DFT results

Within ωB97X-D3(BJ), gaseous Mo(CO)2(NH3)⁺ (quartet, cation of: amminedicarbonylmolybdenum) (remark: a ground state's spin is unsure) is found to have a charge on the Mo atom from Hirshfeld population analysis (HPA) of 0.60 e, a least positive Hirshfeld partial charge among the CO ligands of 0.03 e, a most positive carbonyl ligand charge (Hirshfeld) of 0.05 e, a Hirshfeld ligand charge q(NH₃) of 0.32 e, a spin population (Hirshfeld) of the molybdenum atom of 2.67 and a lowest Hirshfeld ligand spin population ρs(CO) of 0.13.
Within ωB97X-D3(BJ), gaseous Mo(O2CH)⁻ (septet, anion of: (formato)molybdenum) (remark: a ground state's spin is unsure) is found to have a charge on the Mo atom from Hirshfeld population analysis (HPA) of -0.35 e, a Hirshfeld charge on the formato ligand of -0.65 e, a spin population (Hirshfeld) of the molybdenum atom of 5.85 and a Hirshfeld spin population on the formato ligand of 0.15.
gaseous MoEtCl4⁻ (triplet, anion of: tetrachloro(ethyl)molybdenum) was studied in ωB97X-D3(BJ), where its charge on the Mo atom from Hirshfeld population analysis (HPA) equals 0.52 e, its Hirshfeld fragment charge of C2H5 equals -0.21 e, its lowest net atomic charge on Cl from Hirshfeld population analysis equals -0.38 e, its most positive Hirshfeld charge on a single Cl atom equals -0.27 e, its spin population (Hirshfeld) of the molybdenum atom equals 1.68 and its Hirshfeld spin population on the ethyl ligand equals 0.01.
gaseous MoCl4(NEtMe) (name: tetrachloro(ethylmethylamido)molybdenum) was studied in ωB97X-D3(BJ), where its charge on the Mo atom from Hirshfeld population analysis (HPA) equals 0.67 e, its lowest net atomic charge on Cl from Hirshfeld population analysis equals -0.27 e, its most positive Hirshfeld charge on a single Cl atom equals -0.17 e, its Hirshfeld group charge of the methylethylamido (NMeEt) ligand equals 0.20 e, its spin population (Hirshfeld) of the molybdenum atom equals 0.83 and its min. Hirshfeld spin on one Cl atom equals 0.04.
gaseous Mo(Me-amd) (name: (N,N'-dimethylacetamidinato)molybdenum) was studied in ωB97X-D3(BJ), where its charge on the Mo atom from Hirshfeld population analysis (HPA) equals 0.18 e, its Hirshfeld charge on the N,N'-dimethylacetamidinato ligand equals -0.18 e, its spin population (Hirshfeld) of the molybdenum atom equals 4.74 and its Hirshfeld spin population on the N,N'-dimethylacetamidinato ligand equals 0.26.
gaseous MoO2(Me-amd)2 (name: bis(N,N'-dimethylacetamidinato)dioxomolybdenum) was studied in ωB97X-D3(BJ), where its charge on the Mo atom from Hirshfeld population analysis (HPA) equals 0.89 e, its charge on each oxygen atom by Hirshfeld partitioning equals -0.38 e and its Hirshfeld charge on each N,N'-dimethylacetamidinato ligand equals -0.07 e.
gaseous MoOF3⁻ (triplet, anion of: trifluorooxomolybdenum) was studied in ωB97X-D3(BJ), where its charge on the Mo atom from Hirshfeld population analysis (HPA) equals 0.64 e, its charge on the O atom from Hirshfeld population analysis (HPA) equals -0.48 e, its charge on each fluorine atom by Hirshfeld partitioning equals -0.40 e, its spin population (Hirshfeld) of the molybdenum atom equals 1.73, its spin population (Hirshfeld) of the oxygen atom equals 0.03 and its Hirshfeld spin population on each F atom equals 0.08.
gaseous MoCl2(OEt)⁻ (quintet, anion of: dichloro(ethoxo)molybdenum) was studied in ωB97X-D3(BJ), where its charge on the Mo atom from Hirshfeld population analysis (HPA) equals 0.32 e, its lowest net atomic charge on Cl from Hirshfeld population analysis equals -0.45 e, its most positive Hirshfeld charge on a single Cl atom equals -0.43 e, its net charge on the OC2H5 ligand from Hirshfeld population analysis equals -0.44 e, its spin population (Hirshfeld) of the molybdenum atom equals 3.56 and its min. Hirshfeld spin on one Cl atom equals 0.12.
gaseous MoF4Cl2⁻ (doublet, anion of: dichlorotetrafluoromolybdenum) was studied in ωB97X-D3(BJ), where its charge on the Mo atom from Hirshfeld population analysis (HPA) equals 0.79 e, its lowest net atomic charge on F from Hirshfeld population analysis equals -0.31 e, its most positive Hirshfeld charge on a single F atom equals -0.25 e, its charge on each chlorine atom by Hirshfeld partitioning equals -0.34 e, its spin population (Hirshfeld) of the molybdenum atom equals 0.79 and its min. Hirshfeld spin on one F atom equals -0.01.
gaseous Mo(O2CH) (name: (formato)molybdenum) was studied in ωB97X-D3(BJ), where its charge on the Mo atom from Hirshfeld population analysis (HPA) equals 0.38 e, its Hirshfeld charge on the formato ligand equals -0.38 e, its spin population (Hirshfeld) of the molybdenum atom equals 4.83 and its Hirshfeld spin population on the formato ligand equals 0.17.
gaseous MoCl2(OMe) (name: dichloro(methoxo)molybdenum) was studied in ωB97X-D3(BJ), where its charge on the Mo atom from Hirshfeld population analysis (HPA) equals 0.61 e, its charge on each chlorine atom by Hirshfeld partitioning equals -0.24 e, its q_Hirshfeld(OMe) equals -0.12 e, its spin population (Hirshfeld) of the molybdenum atom equals 2.68, its Hirshfeld spin population on each Cl atom equals 0.11 and its Hirshfeld spin population of the methoxide ligand equals 0.10.
gaseous Mo(NtBu)(NMe2)2⁻ (doublet, anion of: (tert-butylimido)bis(dimethylamido)molybdenum) was studied in ωB97X-D3(BJ), where its charge on the Mo atom from Hirshfeld population analysis (HPA) equals 0.33 e, its tert-butylimide ligand charge (Hirshfeld) equals -0.52 e, its stockholder (Hirshfeld) charge on each dimethylamido ligand equals -0.40 e, its spin population (Hirshfeld) of the molybdenum atom equals 0.93, its Hirshfeld spin population on the NtBu ligand equals -0.03 and its spin population per NMe2 group (Hirshfeld) equals 0.05.
gaseous MoCl(CO) (name: carbonylchloromolybdenum) was studied in ωB97X-D3(BJ), where its charge on the Mo atom from Hirshfeld population analysis (HPA) equals 0.36 e, its charge on the Cl atom from Hirshfeld population analysis (HPA) equals -0.33 e, its q_Hirshfeld(CO) equals -0.04 e, its spin population (Hirshfeld) of the molybdenum atom equals 4.38, its spin population (Hirshfeld) of the chlorine atom equals 0.14 and its Hirshfeld spin population of the CO ligand equals 0.49.
Within ωB97X-D3(BJ), gaseous Mo(N2)⁺ (sextet, cation of: (dinitrogen)molybdenum) is found to have a charge on the Mo atom from Hirshfeld population analysis (HPA) of 0.81 e, a Hirshfeld charge on the dinitrogen ligand of 0.19 e, a spin population (Hirshfeld) of the molybdenum atom of 4.85 and a Hirshfeld spin population on the dinitrogen ligand of 0.15.
gaseous MoOCl4⁺ (doublet, cation of: tetrachlorooxomolybdenum) was studied in ωB97X-D3(BJ), where its charge on the Mo atom from Hirshfeld population analysis (HPA) equals 0.87 e, its charge on the O atom from Hirshfeld population analysis (HPA) equals -0.14 e, its lowest net atomic charge on Cl from Hirshfeld population analysis equals 0.04 e, its most positive Hirshfeld charge on a single Cl atom equals 0.10 e, its spin population (Hirshfeld) of the molybdenum atom equals 0.01 and its spin population (Hirshfeld) of the oxygen atom equals 0.00.
Within ωB97X-D3(BJ), gaseous MoCl2(OEt)⁺ (triplet, cation of: dichloro(ethoxo)molybdenum) is found to have a charge on the Mo atom from Hirshfeld population analysis (HPA) of 0.89 e, a charge on each chlorine atom by Hirshfeld partitioning of -0.04 e, a net charge on the OC2H5 ligand from Hirshfeld population analysis of 0.19 e, a spin population (Hirshfeld) of the molybdenum atom of 1.81, a Hirshfeld spin population on each Cl atom of 0.11 and an integrated Hirshfeld spin density on the ethoxo ligand of -0.03.